Simulation summary

| formula | symmetry | case | method | remark | result |
|---|---|---|---|---|---|
| MoSn4 | I-42m | - | DFT-r2SCAN | - | volume 24.1 Å³/atom |
| Pd₂NiSi₄ | No. 12 | - | DFT (LDA) | doubtful: it includes the strain energy of another functional's geometry | energy of formation -0.37 eV/atom |
| Si₅Ge₆C | No. 6 | - | GFN1-xTB (tight binding) | - | volume 21.3 Å³/atom |
| ZnIn₂CdF₆ | No. 123 | at a pressure of 3 GPa | DFT-PBEsol | - | calculated band gap 2.67 eV |
| Ag₃BiO₄ | No. 38 | - | MACE-MPA-0 (machine-learned potential) | - | energy of formation -0.42 eV/atom |
| Y₄Po₃Te | No. 221 | - | optB88-vdW | - | energy of formation -1.08 eV/atom |
| HfZrW2C2N2 | C2/m | on the lattice of HfZrTi2C2N2 | DFT-r2SCAN | - | calculated band gap 0.00 eV |
| POCl₃ | No. 31 | - | MACE-MPA-0+D3(BJ) (machine-learned potential) | doubtful: it relaxed to a cell whose proportions differ from the given one's by over 8% | lowest optical phonon at the zone centre (negative if imaginary) 24.76 cm⁻¹ |